Calculated properties

## D019 MoCo₃ in P6₃/mmc, no. 194, under uniaxial strain of -3% in the [11̄00] direction
EAM (force field) results
total energy per atom referenced to zero strain: -54.02 meV per atom
uniaxial normal stress (compression negative): 3.821 GPa

## Ca2Pd3AgGa4 in P-4m2, -1% biaxial strain in the (001) plane
PET-OMAD-S (machine-learned potential) results
total energy per atom referenced to zero strain: 0.459 meV per atom
average of the two in-plane principal stresses (tension taken as positive): -0.401 GPa

## gamma-Ba₄Ta₂O₉ in P6₃/m, no. 176, pressurized to 8 GPa
LC-ωPBE results
calculated E_g: 11.3 eV

## α-tungsten monoboride in I4₁/amd, no. 141
PET-OMat-S (machine-learned potential) results
second-order elastic constant C44: 181.5 GPa
Poisson's ratio from the Hill-averaged bulk and shear moduli: 0.280
polycrystalline longitudinal sound velocity: 6.063 km/s
v_t (polycrystal): 3.349 km/s
Θ_D (elastic): 507.3 K
measured: Debye temperature 391 K (calorimetric, low-temperature specific heat)